First-principles data

Calculations on BiSe2 (C2/m) with r²SCAN + spin-orbit coupling (remark: The undoped crystal's own electrons and holes change the coefficient by 10 μV/K or more up to 10¹⁸ per cm³ at 600 K and up to 10¹⁹ at 900 K, and the second set's often at heavier doping and lower temperature too. Those values hang on the gap, and on giving electrons and holes the same relaxation time. r2SCAN usually makes a gap too narrow. HSE06 gives these bands a gap of 0.70 eV) yield a ni at 300 K of 4.6e+14 cm⁻³, a ni at 600 K of 2.3e+17 cm⁻³ and a ni at 900 K of 3.4e+18 cm⁻³.

Calculations on chalcopyrite magnesium silicon arsenide with HSE06 + spin-orbit coupling yield a ni at 900 K of 5.9e+14 cm⁻³.